DFT results

La2Pt2GaGe5 [Amm2] / LDA (remark: doubtful: it includes the strain energy of another functional's geometry) / mixing enthalpy with respect to I4mm LaPtGa3 and I4mm LaPtGe3: -10.42 meV/atom